(110) ScZr4Cu surface (space group No. 123), t_film = 6.7 Å by r2SCAN+SOC -> work function 3.5 eV